We ran DFT (r2SCAN) on MgO6PtPu (space group P-31c, no. 163) and found that its Bader volume averaged over Mg sites is 4.9 Å^3, its Bader volume averaged over Pt sites is 12.2 Å^3, its Bader volume averaged over Pu sites is 13.8 Å^3 and its Bader volume averaged over O sites is 12.7 Å^3.
We ran DFT (r2SCAN) on YRh4Al8 (space group I4/mmm) and found that its Bader volume averaged over Y sites is 15.1 Å^3, its Bader volume averaged over Rh sites is 27.1 Å^3 and its Bader volume averaged over Al sites is 9.8 Å^3.
We ran r²SCAN+rVV10 on Br4MgNaTl (space group P21/m, no. 11) and found that its Bader volume averaged over Na sites is 10.5 Å^3, its Bader volume averaged over Tl sites is 32.3 Å^3, its Bader volume averaged over Mg sites is 6.2 Å^3 and its Bader volume averaged over Br sites is 42.0 Å^3.
We ran DFT (r2SCAN) on Ni3Pt (space group Cmmm, no. 65) and found that its Bader volume averaged over Ni sites is 10.3 Å^3 and its Bader volume averaged over Pt sites is 16.5 Å^3.
We ran r²SCAN+rVV10 on KAc2US6 (space group R3) and found that its Bader volume averaged over K sites is 20.2 Å^3, its Bader volume averaged over Ac sites is 26.6 Å^3, its Bader volume averaged over U sites is 18.6 Å^3 and its Bader volume averaged over S sites is 34.7 Å^3.
We ran r²SCAN+rVV10 on ZrI2 (zirconium diiodide) (space group P-1, no. 2) and found that its Bader volume averaged over Zr sites is 18.3 Å^3 and its Bader volume averaged over I sites is 42.6 Å^3.
We ran DFT (r2SCAN) on Ba3Ga4Ge4 (space group C2/m) and found that its Bader volume averaged over Ba sites is 27.9 Å^3, its Bader volume averaged over Ga sites is 22.5 Å^3 and its Bader volume averaged over Ge sites is 27.5 Å^3.
We ran DFT (r2SCAN) on Cu4PtZn3 (space group Pmma, no. 51) and found that its Bader volume averaged over Pt sites is 18.7 Å^3, its Bader volume averaged over Cu sites is 11.9 Å^3 and its Bader volume averaged over Zn sites is 11.9 Å^3.
We ran DFT (r2SCAN) on Ga4Rh2RuY (space group R-3m, no. 166) and found that its Bader volume averaged over Y sites is 16.2 Å^3, its Bader volume averaged over Ru sites is 16.1 Å^3, its Bader volume averaged over Rh sites is 19.9 Å^3 and its Bader volume averaged over Ga sites is 14.5 Å^3.
When SrCu2SeS (space group Cmcm) is calculated with DFT (r2SCAN), the Bader volume averaged over Sr sites is 17.7 Å^3, the Bader volume averaged over Cu sites is 14.0 Å^3, the Bader volume averaged over Se sites is 25.5 Å^3 and the Bader volume averaged over S sites is 25.8 Å^3.
When Fe5Pt6Ge (space group Immm) is calculated with DFT (r2SCAN), the Bader volume averaged over Fe sites is 10.1 Å^3, the Bader volume averaged over Pt sites is 17.7 Å^3 and the Bader volume averaged over Ge sites is 12.2 Å^3.
We ran r²SCAN+U on eldfellite-type NaO8S2V and found that its Bader volume averaged over Na sites is 9.1 Å^3, its Bader volume averaged over V sites is 7.9 Å^3, its Bader volume averaged over S sites is 3.5 Å^3 and its Bader volume averaged over O sites is 15.3 Å^3.
When Mo4Nb3Ta4 (space group C2/m, no. 12) is calculated with DFT (r2SCAN), the Bader volume averaged over Ta sites is 16.9 Å^3, the Bader volume averaged over Nb sites is 15.8 Å^3 and the Bader volume averaged over Mo sites is 18.2 Å^3.
When Gd3NOSe2 (space group C2/m, no. 12) is calculated with DFT (r2SCAN), the Bader volume averaged over Gd sites is 16.8 Å^3, the Bader volume averaged over O sites is 14.3 Å^3, the Bader volume averaged over N sites is 17.8 Å^3 and the Bader volume averaged over Se sites is 33.8 Å^3.
We ran r²SCAN+rVV10 on BiSe4Sr6 (space group Cmcm, no. 63) and found that its Bader volume averaged over Sr sites is 21.6 Å^3, its Bader volume averaged over Bi sites is 62.8 Å^3 and its Bader volume averaged over Se sites is 41.9 Å^3.
When TiNi9Ga2 (space group P4/mmm) is calculated with DFT (r2SCAN), the Bader volume averaged over Ti sites is 8.8 Å^3, the Bader volume averaged over Ni sites is 11.5 Å^3 and the Bader volume averaged over Ga sites is 11.0 Å^3.
When AcBr6Cs2Tl (space group P21/c, no. 14) is calculated with r²SCAN+rVV10, the Bader volume averaged over Cs sites is 40.5 Å^3, the Bader volume averaged over Tl sites is 32.4 Å^3, the Bader volume averaged over Ac sites is 25.3 Å^3 and the Bader volume averaged over Br sites is 45.0 Å^3.
When Ni2Si (dinickel silicide) (space group P4/nmm, no. 129) is calculated with DFT (r2SCAN), the Bader volume averaged over Ni sites is 11.3 Å^3 and the Bader volume averaged over Si sites is 11.1 Å^3.
We ran DFT (r2SCAN) on Hf3Sn2Ti4 (space group C2/m, no. 12) and found that its Bader volume averaged over Hf sites is 20.9 Å^3, its Bader volume averaged over Ti sites is 14.9 Å^3 and its Bader volume averaged over Sn sites is 28.0 Å^3.
When Co2HfSn2 (space group Pmmn, no. 59) is calculated with DFT (r2SCAN), the Bader volume averaged over Hf sites is 14.3 Å^3, the Bader volume averaged over Co sites is 15.2 Å^3 and the Bader volume averaged over Sn sites is 21.2 Å^3.
We ran r²SCAN+rVV10 on CdCu2I4 (space group P-42m, no. 111) and found that its Bader volume averaged over Cu sites is 16.8 Å^3, its Bader volume averaged over Cd sites is 22.6 Å^3 and its Bader volume averaged over I sites is 42.5 Å^3.
We ran DFT (r2SCAN) on LiNpO8Ti2 (space group C2/m, no. 12) and found that its Bader volume averaged over Li sites is 3.0 Å^3, its Bader volume averaged over Np sites is 13.0 Å^3, its Bader volume averaged over Ti sites is 7.2 Å^3 and its Bader volume averaged over O sites is 13.5 Å^3.
We ran r²SCAN+U on CdCr4CuO8 (space group I-4m2, no. 119) and found that its Bader volume averaged over Cu sites is 11.6 Å^3, its Bader volume averaged over Cd sites is 15.4 Å^3, its Bader volume averaged over Cr sites is 7.8 Å^3 and its Bader volume averaged over O sites is 11.7 Å^3.
When Cs3PaPu3Se8 (space group R-3m, no. 166) is calculated with r²SCAN+rVV10, the Bader volume averaged over Cs sites is 38.6 Å^3, the Bader volume averaged over Pa sites is 21.4 Å^3, the Bader volume averaged over Pu sites is 22.0 Å^3 and the Bader volume averaged over Se sites is 38.2 Å^3.